Calculated properties

When a sheet of Sc2Te3 (-2% uniaxial strain along a shortest lattice vector) is calculated with hybrid DFT (HSE06), the E_vac − E_VBM is 5.60 eV.